When a Ga3CuSc2(11-20) slab (space group No. 156) (film thickness 8.4 Å) is calculated with DFT-PBEsol, the mean density of states in a window of roughly ±0.2 eV centred on E_F is 0.733 states/eV per atom.
When a Cs2GeI4(100) slab (space group No. 139) (film thickness 14.5 Å) is calculated with DFT-PBEsol, the surface energy per unit area is 0.1 J/m^2.
We ran DFT-r2SCAN on ScU3Co6Ge2 (space group P3m1) (remark: doubtful) and found that its net magnetic moment μ is 0.3 μB/atom.
When LiKO (space group No. 64) is calculated with DFT-HSE06, the computed bandgap is 4.0 eV.